DFT results

Crystal & Space group & Case & Theory & Lattice strain perpendicular to the (0001) planes [%] \\
\hline
YTaAg2Cu8 & R3m & +1% biaxial strain in the (0001) plane & r²SCAN & -0.786 \\
ZrTi$_{4}$V$_{2}$N$_{7}$ & R3m, #160 & biaxial ε$_{∥}$ = -1%, (0001) plane & PBE & 0.751 \\
NiAs-type chromium monotelluride & P6$_{3}$/mmc, #194 & biaxial ε$_{∥}$ = -1%, (0001) plane & PBEsol & 1.008 \\
CaCu5-type YCu$_{5}$ & - & biaxial ε$_{∥}$ = -1.5%, (0001) plane & r²SCAN & 1.320 \\
Hf$_{3}$CN$_{2}$ & P$\bar{3}$m1, #164 & biaxial ε$_{∥}$ = +0.8%, (0001) plane & PBE & -0.498 \\
Zr3Al3C5 & P63/mmc & +1% biaxial strain in the (0001) plane & r²SCAN & -0.489 \\
Cr$_{3}$MnSi$_{4}$ & R3, #146 & biaxial ε$_{∥}$ = +1.6%, (0001) plane & LDA & -1.099 \\
Sn3GeSi & R3m & -3% biaxial strain in the (0001) plane & PBE & 1.865 \\